Simulation summary

Compound  Space group  Case  lab value  Method  Remark  Result
TiVO4  Cmmm, no. 65  -  -  r²SCAN  -  bulk modulus 251 GPa
GeSi2O6  C2/c  -  -  r²SCAN  -  density 3.24 g/cm³; energy above competing phases 32 meV/atom; cohesive energy 5.95 eV/atom
Ta3N2  P6_3/mmc, no. 194  ISPIN = 1  -  r²SCAN  -  density 15.27 g/cm³; cohesive energy 7.63 eV/atom; states at Fermi level 0.278 per eV per atom
Na2Si2O5  I4cm  -  Na2Si2O5 (SOL-A): formation enthalpy = -590.36 kcal/mol (298 K)  r²SCAN  -  formation energy -2.64 eV per atom
ThGeO  Cmcm, no. 63  -  -  r²SCAN  -  calculated band gap 0.00 eV
InSe  R-3m  -  InSe (rhombohedral, R3m): band gap = 1.32 eV (indirect)  r2SCAN+rVV10  -  calculated band gap 0.76 eV
Bi9VO16  P-4, no. 81  -  -  r²SCAN  -  calculated band gap 2.44 eV
BeAl2Si34C36  Cm, no. 8  -  -  DD-r2SCANH  -  calculated band gap 3.23 eV
NiCu2In5Sn  P3m1, no. 156  (0001) facet, slab: large  -  r²SCAN  -  adsorption energy of H by r2SCAN 0.04 eV; adsorption energy of CO by r2SCAN -0.56 eV; adsorption energy of H less that of CO by r2SCAN 0.59 eV
ZrGeSi  I41/amd  (001) surface  -  r²SCAN  -  surface energy 1.81 J/m²
Ba2YO3  P4/nmm, no. 129  -  -  r2SCAN+rVV10  -  formation energy -3.05 eV per atom
In4Sb2S9  P-3c1, no. 165  -  -  r²SCAN  -  density 4.68 g/cm³; energy above competing phases 82 meV/atom; cohesive energy 3.29 eV/atom
PbMg4O5  I4/m, no. 87  -  -  HSE  -  calculated band gap 2.87 eV
CsCu3O2  P-3m1, no. 164  -  -  r²SCAN  -  formation energy -0.82 eV per atom
KSr7Ir4Ta4O24  P-1, no. 2  -  -  r²SCAN  -  formation energy -2.61 eV per atom
Li3In3GeTe4Se4  P-4, no. 81  -  -  r2SCAN+rVV10  -  shear modulus 12 GPa; Young's modulus 31 GPa
YTaBe2Si2  P-3m1, no. 164  -  -  r²SCAN  -  bulk modulus 135 GPa
Li7V8B18F2  P-3m1  -  -  r²SCAN  -  mean surface energy of the equilibrium shape 1.05 J/m²; share of the equilibrium shape on its main form of face 69 %; flatness of the equilibrium shape 4.59; elongation of the equilibrium shape 1; formation energy of a 5 nm particle -0.794 eV per atom
HfV4O6  Pnma, no. 62  -  -  r2SCAN+U  -  formation energy -2.57 eV per atom
GdAgHg6Cd4Te4Se8  P1  -  -  r2SCAN+rVV10  the magnetic order is undecided  largest atomic moment 7.00 μB; magnetisation 0.11 T; lead of parallel spins over the best other order -1 meV per magnetic atom
Sc4O4N  R-3m, no. 166  -  -  GGA-PBEsol  -  bulk modulus 176 GPa
fluorite CdF2  Fm-3m  (111) surface  -  r²SCAN  -  adsorption energy of NH3 by the try's functional -0.89 eV
TaZn2Al  P4/mmm, no. 123  -  -  RPA on RPBE's orbitals, for r2SCAN's lowest face  -  surface energy by the RPA 2.00 J/m²
Fe12B4As3  P4_2/mmc, no. 131  -  -  r²SCAN  -  bulk modulus 146 GPa